Simulation summary

1. RuZn₃ (I4/mmm): optB88-vdW//rev-vdW-DF2 (remark: not checked against measurements) free energy of formation at 200 °C from harmonic phonons -0.109 eV atom⁻¹, free energy of formation at 300 °C from harmonic phonons -0.105 eV atom⁻¹, free energy of formation at 400 °C from harmonic phonons -0.100 eV atom⁻¹
2. Mo₂N (I4₁/amd): r2SCAN+rVV10//rev-vdW-DF2 (remark: not checked against measurements; has imaginary modes) harmonic ΔG of formation from Mo(s) + N₂(g) at 200 °C and 1 bar N₂ -0.249 eV atom⁻¹, harmonic ΔG of formation from Mo(s) + N₂(g) at 300 °C and 1 bar N₂ -0.224 eV atom⁻¹, harmonic ΔG of formation from Mo(s) + N₂(g) at 400 °C and 1 bar N₂ -0.199 eV atom⁻¹
3. W₁₇O₄₇ (P2/m): rev-vdW-DF2 (remark: not checked against measurements; its phonons are doubtful; open d shells are described poorly without a U) harmonic ΔG of formation from W(s) + O₂(g) at 200 °C and 1 bar O₂ -1.940 eV atom⁻¹, harmonic ΔG of formation from W(s) + O₂(g) at 300 °C and 1 bar O₂ -1.874 eV atom⁻¹, harmonic ΔG of formation from W(s) + O₂(g) at 400 °C and 1 bar O₂ -1.808 eV atom⁻¹
4. α-Al2O3 (R-3c): rev-vdW-DF2 (remark: not checked against measurements) harmonic ΔG of formation from Al(s) + O₂(g) at 200 °C and 1 bar O₂ -2.883 eV atom⁻¹, harmonic ΔG of formation from Al(s) + O₂(g) at 300 °C and 1 bar O₂ -2.819 eV atom⁻¹, harmonic ΔG of formation from Al(s) + O₂(g) at 400 °C and 1 bar O₂ -2.756 eV atom⁻¹
5. Nb2P (Pmma): r2SCAN+rVV10//rev-vdW-DF2 (remark: not checked against measurements) ΔGf at T = 200 °C (harmonic, reference states: solid Nb, black P) -0.915 eV atom⁻¹, ΔGf at T = 300 °C (harmonic, reference states: solid Nb, black P) -0.908 eV atom⁻¹, ΔGf at T = 400 °C (harmonic, reference states: solid Nb, black P) -0.900 eV atom⁻¹
6. VF₃ (R3̄c): r2SCAN+rVV10//rev-vdW-DF2 (remark: not checked against measurements; open d shells are described poorly without a U) harmonic ΔG of formation from V(s) + F₂(g) at 200 °C and 1 bar F₂ -3.003 eV atom⁻¹, harmonic ΔG of formation from V(s) + F₂(g) at 300 °C and 1 bar F₂ -2.941 eV atom⁻¹, harmonic ΔG of formation from V(s) + F₂(g) at 400 °C and 1 bar F₂ -2.880 eV atom⁻¹
7. high-pressure orthorhombic WO₂: r2SCAN+rVV10//rev-vdW-DF2 (remark: not checked against measurements) harmonic ΔG of formation from W(s) + O₂(g) at 200 °C and 1 bar O₂ -1.827 eV atom⁻¹, harmonic ΔG of formation from W(s) + O₂(g) at 300 °C and 1 bar O₂ -1.763 eV atom⁻¹, harmonic ΔG of formation from W(s) + O₂(g) at 400 °C and 1 bar O₂ -1.700 eV atom⁻¹
8. CrB-type ScSi: RPBE//rev-vdW-DF2 (remark: not checked against measurements) free energy of formation at 200 °C from harmonic phonons -0.791 eV atom⁻¹, free energy of formation at 300 °C from harmonic phonons -0.788 eV atom⁻¹, free energy of formation at 400 °C from harmonic phonons -0.784 eV atom⁻¹
9. O1-CoO₂ (P3̄m1): r2SCAN+rVV10//rev-vdW-DF2 (remark: not checked against measurements; has imaginary modes; open d shells are described poorly without a U) harmonic ΔG of formation from Co(s) + O₂(g) at 200 °C and 1 bar O₂ -0.750 eV atom⁻¹, harmonic ΔG of formation from Co(s) + O₂(g) at 300 °C and 1 bar O₂ -0.688 eV atom⁻¹, harmonic ΔG of formation from Co(s) + O₂(g) at 400 °C and 1 bar O₂ -0.626 eV atom⁻¹
10. B20 PtAl: r2SCAN+rVV10//rev-vdW-DF2 (remark: not checked against measurements) free energy of formation at 200 °C from harmonic phonons -1.076 eV atom⁻¹, free energy of formation at 300 °C from harmonic phonons -1.072 eV atom⁻¹, free energy of formation at 400 °C from harmonic phonons -1.069 eV atom⁻¹
11. zinc-blende CuCl: r2SCAN+rVV10//rev-vdW-DF2 (remark: not checked against measurements; has imaginary modes) harmonic ΔG of formation from Cu(s) + Cl₂(g) at 200 °C and 1 bar Cl₂ -0.440 eV atom⁻¹, harmonic ΔG of formation from Cu(s) + Cl₂(g) at 300 °C and 1 bar Cl₂ -0.413 eV atom⁻¹, harmonic ΔG of formation from Cu(s) + Cl₂(g) at 400 °C and 1 bar Cl₂ -0.387 eV atom⁻¹
12. Ru₂Al₃ (I4/mmm): RPBE//rev-vdW-DF2 (remark: not checked against measurements) free energy of formation at 200 °C from harmonic phonons -0.650 eV atom⁻¹, free energy of formation at 300 °C from harmonic phonons -0.646 eV atom⁻¹, free energy of formation at 400 °C from harmonic phonons -0.641 eV atom⁻¹